Simulation summary

Rb2NbSeBr4Cl (I4mm)
functional: DFT-PBEsol
average volume per atom: 30.9 Å³ per atom